Calculated properties

## ordered Ba0.5Sr0.25Ca0.25 in P4mm, no. 99
optB88-vdW results
ΔEf: 0.01 eV per atom